Calculated properties

Pt(MeCp)Me3 adsorbed on hydroxylated hexagonal La2O3(0001), with 10.0 OH per nm², coverage 0.83 per nm², intact / r2SCAN+rVV10 (remark: one of several forms of this termination; the surface is metastable, as it has a lower form) / closest nonbonded contact between adsorbate H and surface La: 3.13 Å